GaIn$_{2}$Te$_{3}$ (space group I4/mmm, tetragonal), (110) face, t$_{film}$ = 9.1 Å / DFT (r2SCAN) / theoretical band gap: 0.00 eV
Ag$_{2}$AlF$_{5}$ (space group Immm, orthorhombic) / PET-MAD-S 1.6 (machine-learned potential) / shear modulus (Hill average): 22.83 GPa / Young's modulus (Hill average): 62.09 GPa / Poisson's ratio (Hill average): 0.360 / longitudinal speed of sound in a polycrystal: 4.379 km/s / transverse speed of sound in a polycrystal: 2.050 km/s / elastic Debye temperature: 292.9 K
AgTbTe$_{2}$ (space group P$\bar{4}$2$_{1}$m, tetragonal), (001) face, t$_{film}$ = 9.4 Å / DFT (r2SCAN) (remark: not the ground state) / ionization potential: 5.42 eV
Co2AuS4 (space group I41/amd), neutral Co vacancy, 28-atom cell / PBEsol+DMFT / largest lasting moment of a d shell in the paramagnet: 0.164 μB / largest instantaneous moment of a d shell: 1.377 μB
MnN$_{2}$Ni (space group I$\bar{4}$2d, tetragonal) / DFT (r2SCAN) / volume: 9.6 Å³/atom
CoO$_{6}$PtSr$_{2}$ (space group I4/m, tetragonal), (100) face, t$_{film}$ = 7.9 Å / hybrid DFT (HSE06) / magnetic moment: 0.37 μB/atom
AuIn$_{3}$Ni$_{8}$Zn$_{4}$ (space group Immm, orthorhombic) / DFT (r2SCAN) / mean distance from In to its 12 nearest neighbours: 2.670 Å
Cl$_{6}$Cr$_{2}$In (space group P$\bar{3}$1m, trigonal), (11$\bar{2}$0) face, t$_{film}$ = 9.3 Å / DFT-PBEsol / electron affinity: 5.24 eV
TaAu5 (space group C2/m) / DFT-PBEsol / elastic Debye temperature: 185.2 K
CdCo$_{2}$F$_{6}$ (space group P$\bar{3}$1m, trigonal), (10$\bar{1}$0) face, t$_{film}$ = 17.9 Å / DFT (r2SCAN) / largest spin moment on one atom: 2.695 μB
GeNTi$_{2}$ (space group P6$_{3}$/mmc, hexagonal), Nb-on-Ti substitution ($\mathrm{Nb_{Ti}}$), 1 of 16 replaced / DFT-PBEsol / density of states within about 0.4 eV of the Fermi level: 0.535 states/eV per atom
F$_{6}$HgNi (space group R$\bar{3}$, rhombohedral), neutral vacant Ni site ($\mathrm{Va_{Ni}}$), 32-atom simulation cell / DD-r²SCANH / theoretical gap between filled and empty levels: 0.000 eV / net spin moment of the cell: 2 μB / largest spin moment on one atom: 0.223 μB
Hf$_{2}$PtSe$_{4}$Te$_{2}$, freestanding sheet / r²SCAN+D3(BJ) (remark: doubtful) / electron affinity: 4.65 eV
Ca$_{2}$O$_{4}$Zr (space group Pbam, orthorhombic), (100) face, t$_{film}$ = 14.2 Å / hybrid DFT (HSE06) / ionization potential: 6.63 eV
GeN$_{2}$Zr$_{3}$ (space group P6$_{3}$/mmc, hexagonal), neutral antisite N on the Ge sublattice ($\mathrm{N_{Ge}}$), 36-atom simulation cell / r²SCAN+SOC / density of states within about 0.4 eV of the Fermi level: 0.378 states/eV per atom
Hf$_{3}$Te$_{2}$ (space group I4/mmm, tetragonal), Mg-on-Hf substitution ($\mathrm{Mg_{Hf}}$) (13-fold site), 1 of 15 replaced / DFT (LDA) / density of states within about 0.4 eV of the Fermi level: 0.578 states/eV per atom
Pt$_{3}$Si (space group Pnma, orthorhombic), (100) face, t$_{film}$ = 8.3 Å / r²SCAN+rVV10 / density of states within about 0.2 eV of the Fermi level: 0.514 states/eV per atom
Ca$_{3}$Ga$_{2}$O$_{6}$ (space group I4/mmm, tetragonal), (101) face, t$_{film}$ = 11.1 Å / r²SCAN+D3(BJ)-ATM / electron affinity: 3.03 eV
Hg2ZnTe3 (space group P3m1), Li substituting for Hg (site 1 of 2), 1 in 8 / hybrid DFT (HSE06) (remark: doubtful: it includes the strain energy of another functional's geometry) / substitution energy: -0.62 eV
Co$_{3}$FeGa$_{2}$ (space group P4/mmm, tetragonal), (101) face, t$_{film}$ = 8.1 Å / DFT-PBEsol / density of states within about 0.2 eV of the Fermi level: 0.650 states/eV per atom / spin polarisation near the Fermi level: -26.27 % / largest spin moment on one atom: 2.775 μB
Bi$_{2}$BrClO$_{2}$ (space group P4mm, tetragonal) / PBE0 / theoretical widest gap near the Fermi level: 4.015 eV / theoretical gap between filled and empty levels: 4.015 eV
AsAuBi$_{2}$, (11$\bar{2}$0)-oriented film, film thickness ~10 Å, plane indexed on the ordered lattice, Ag replacing the outermost Au atoms / DFT-PBEsol / density of states within about 0.2 eV of the Fermi level: 0.437 states/eV per atom
CuPd$_{7}$ (space group Fm$\bar{3}$m, cubic), neutral vacant Pd site ($\mathrm{Va_{Pd}}$) (next to 12 Pd), in the palladium-rich limit, using a cell of 32 atoms / PET-OMAD-S (machine-learned potential) / formation energy: 1.49 eV
SnTa$_{3}$ (space group Pm$\bar{3}$n, cubic), Bi-on-Ta substitution ($\mathrm{Bi_{Ta}}$), 1 of 24 replaced / DFT-PBEsol / substitution energy: 1.70 eV